DFT results

Within r2SCAN and HSE06, ZnCoON (space group P4/nmm, tetragonal) is found to have a strongest IR peak position of 446 cm⁻¹, an infrared intensity I_IR of the strongest IR-active phonon of 1046 km/mol, a total intensity of the IR-active modes of 2987 km/mol and a wavenumber of the highest-lying longitudinal polar phonon of 732 cm⁻¹.